First-principles data

r²SCAN run on Al5As3S3 in Pmm2 finished: modulus of rigidity (G) = 30 GPa, elastic modulus = 75 GPa
r2SCAN+rVV10 run on AgCd2AlS4 in I-42m finished: modulus of rigidity (G) = 18 GPa, elastic modulus = 49 GPa
r²SCAN run on Zr2PbSi3 in Pmmn finished: modulus of rigidity (G) = 64 GPa, elastic modulus = 160 GPa
r2SCAN+D4 run on alpha-Zn2V2O7 in C2/c finished: modulus of rigidity (G) = 32 GPa, elastic modulus = 82 GPa
PBEsol run on NpPd7 in Fm-3m finished: modulus of rigidity (G) = 59 GPa, elastic modulus = 161 GPa
r²SCAN run on strontium-intercalated graphite (SrC6) finished: modulus of rigidity (G) = 97 GPa, elastic modulus = 238 GPa
r²SCAN run on perovskite SrIrO3 in Pnma finished: modulus of rigidity (G) = 64 GPa, elastic modulus = 172 GPa
r²SCAN run on WNiB2 in Pnma finished: modulus of rigidity (G) = 169 GPa, elastic modulus = 432 GPa
r²SCAN run on Hf2CSb in P63/mmc finished: modulus of rigidity (G) = 63.1 GPa, elastic modulus = 166 GPa
r²SCAN run on filled beta-Mn-type Mo3Pt2N finished: modulus of rigidity (G) = 141 GPa, elastic modulus = 369 GPa
r2SCAN+rVV10 run on Pd4As3Se5 in R3 finished: modulus of rigidity (G) = 36 GPa, elastic modulus = 97 GPa
r²SCAN run on MgIr3 in P6_3/mmc finished: modulus of rigidity (G) = 73 GPa, elastic modulus = 199 GPa
r²SCAN run on As2S5 in P2_1/c finished: modulus of rigidity (G) = 4 GPa, elastic modulus = 11 GPa
r²SCAN run on LaY2OsSi2 in Pnma finished: modulus of rigidity (G) = 35 GPa, elastic modulus = 91 GPa
r2SCAN+U run on Sc2TiO5 in Cmcm finished: modulus of rigidity (G) = 70 GPa, elastic modulus = 185 GPa
r2SCAN+rVV10 run on Y5GaTe4 in I4/m finished: modulus of rigidity (G) = 38 GPa, elastic modulus = 94 GPa
r²SCAN run on Ra3Y4O9 in R32 finished: modulus of rigidity (G) = 53 GPa, elastic modulus = 136 GPa
r²SCAN run on Pd2TiIn in Fm-3m finished: modulus of rigidity (G) = 32 GPa, elastic modulus = 90 GPa
r2SCAN+rVV10 run on Nb3SiTe6 in Pnma finished: modulus of rigidity (G) = 26 GPa, elastic modulus = 63 GPa
r2SCAN+rVV10 run on Cs2HgAsBr6 in Fm-3m finished: modulus of rigidity (G) = 9 GPa, elastic modulus = 25 GPa
r²SCAN run on La3ZnSi3 in Cmcm finished: modulus of rigidity (G) = 32 GPa, elastic modulus = 82 GPa
r2SCAN+rVV10 run on NaTlS3 in Cm finished: modulus of rigidity (G) = 11 GPa, elastic modulus = 29 GPa
r²SCAN run on Nb3Al2C in P4_132 finished: modulus of rigidity (G) = 124 GPa, elastic modulus = 308 GPa
r2SCAN+rVV10 run on BaAg6Ge2 in P4/mmm finished: modulus of rigidity (G) = 30 GPa, elastic modulus = 81 GPa
r²SCAN run on LiGeBO4 in I-4 finished: modulus of rigidity (G) = 63 GPa, elastic modulus = 156 GPa
r2SCAN+rVV10 run on RaY2O2 in I4/mmm finished: modulus of rigidity (G) = 18 GPa, elastic modulus = 47 GPa
r²SCAN run on Hf3InN in Cmcm finished: modulus of rigidity (G) = 85 GPa, elastic modulus = 213 GPa
r²SCAN run on MgZnTeS in P3m1 finished: modulus of rigidity (G) = 21 GPa, elastic modulus = 56 GPa
r²SCAN run on Y3InS6 in Pnnm finished: modulus of rigidity (G) = 41 GPa, elastic modulus = 106 GPa
PBEsol run on Ca2MgPd2 in Immm finished: modulus of rigidity (G) = 27 GPa, elastic modulus = 70 GPa
PBEsol run on TiCd in P4/nmm finished: modulus of rigidity (G) = 28 GPa, elastic modulus = 76 GPa
r²SCAN run on ZrFe3Ge2 in P2_1/m finished: modulus of rigidity (G) = 64 GPa, elastic modulus = 166 GPa